H solute atom in the Σ7 (321)/[$\bar{1}$11] symmetric tilt GB in face-centred cubic Ir (Γ = 1/0.83 atoms/nm²) was studied in PBEsol (remark: the same calculation in r2SCAN missed its lab check), where its segregation energy at the most stable site, relative to an interstitial site in bulk Ir (negative = favorable segregation) equals -0.71 eV.

Within r2SCAN on r2SCAN+rVV10 geometries, a C atom (in C3H10N, which has no bond to the surface; bonded to 3 H and N; one of 3 alike) of reacted NMe3 (turned into C3H10N (with H from the slab, with no bond to the surface)) on OH-terminated amorphous SiO$_2$ (4.1 OH nm⁻²) (surface concentration Γ = 0.69 nm⁻²) (remark: one small patch, and a learned potential made the glass; the surface is metastable, as it has a lower form; other products may be lower) is found to have a ground-state partial charge on C from Bader analysis of 0.24 e, a Bader charge on C in the core-hole state, including the charge of the hole of -0.79 e, an adsorbate Bader electron gain in the core-hole state (overstates charge transfer) of 0.07 and a range of initial-state C 1s core-level shifts among like atoms (max − min) of 0.26 eV.

the gas-phase dissociative electron attachment e⁻ + TaMeCl4 → TaMeCl3⁻ + Cl was studied in PBE0-D3(BJ)//ωB97X-D3(BJ) (remark: not checked against measurements; a ground state's spin is unsure), where its thermochemical threshold E$_{th}$(0 K) equals 2.49 eV.

The reaction MoCp2H2 → C10H11Mo* + H* (by C-H scission, with further changes of bonds; MoCp2H2 = bis(cyclopentadienyl)dihydridomolybdenum) on clean C54-TiSi$_2$(001) (1.57 nm² supercell) was studied in RPBE//r2SCAN+rVV10 (remark: r2SCAN+rVV10 missed its lab check on barriers; a higher saddle may lie on the way; the slab has a lower form), where its transition-state energy relative to the separated reactants equals 0.02 eV.